rhombohedral VTa2NbC4 (11-20) (R3m), 6.2 Å slab
functional: HSE
density of states within about 0.2 eV of the Fermi energy: 0.308 states/eV per atom

orthorhombic FePt3Cu2 (010) (Cmmm), 11.7 Å slab
functional: GGA-PBEsol
density of states within about 0.2 eV of the Fermi energy: 0.651 states/eV per atom
electron spin polarization in an energy window around EF: -33.68 %
maximum spin magnetic moment on a single atom: 3.303 μB

AuAg (P-6m2), (11-20) surface, 8.6 Å film
functional: WC
density of states within about 0.2 eV of the Fermi energy: 0.345 states/eV per atom

Y2ZrN3 (P-3m1), (10-10) surface, 8.7 Å film
functional: r²SCAN
density of states within about 0.2 eV of the Fermi energy: 0.341 states/eV per atom

CaAu2Si2 (I4/mmm)
functional: HSE
density of states within about 0.2 eV of the Fermi energy: 0.223 states/eV per atom

orthorhombic Ag2NiGaF8 (010) (Cmmm), 3.7 Å slab
functional: GGA-PBEsol
density of states within about 0.2 eV of the Fermi energy: 0.584 states/eV per atom
maximum spin magnetic moment on a single atom: 1.290 μB

tetragonal Ti5In2Bi (100) (I4/mmm), 8.4 Å slab
functional: HSE
density of states within about 0.2 eV of the Fermi energy: 0.583 states/eV per atom

rhombohedral CaCoNi2Ga4 (11-20) (R-3m), 10.0 Å slab
functional: HSE
density of states within about 0.2 eV of the Fermi energy: 0.482 states/eV per atom